ordered AlSb<sub>0.5</sub>As<sub>0.5</sub> (P-4m2, no. 115), potassium interstitial, ordered alloy, chemical potentials referenced to the elemental phases by HSE06 (remark: a lower state may be missing; not checked against measurements) → midgap formation energy 1.82 eV, most stable charge state with the Fermi level at midgap 1 e, defect formation energy at the valence band maximum (q = +1) 1.15 eV
MgZnO2 (Pmc21), interstitial Ar, an ordered alloy, with the pure elements as reservoirs by r2SCAN with HSE06 band edges (remark: a lower state may be missing; not checked against measurements) → midgap formation energy 5.15 eV, most stable charge state with the Fermi level at midgap 0.00 e
tetragonal perovskite BaTiO<sub>3</sub>, tantalum at the barium position, Δμ<sub>i</sub> = 0 for all elements, relative to the elemental phases by HSE06 (remark: the perfect host is probably unstable at 0 K; a hybrid suits this metal reservoir poorly; not checked against measurements) → midgap formation energy -0.27 eV
stibnite Sb<sub>2</sub>S<sub>3</sub>, fluorine at the sulfur position, substitutional on Wyckoff site 4c, surrounded by 3 antimony atoms at a mean 2.75 Å, atoms taken from and returned to the pure elements by rev-vdW-DF2 with HSE06 band edges (remark: not checked against measurements) → midgap formation energy -2.24 eV, most stable charge state with the Fermi level at midgap 1 e